| compound | space group | method | result |
|---|---|---|---|
| eta-Ta$_{2}$N$_{3}$(100) surface | - | r2SCAN meta-GGA | vacuum work function 5.23 eV |
| barium metatantalate | No. 162 | r2SCAN meta-GGA | volume 15.7 Å3/atom |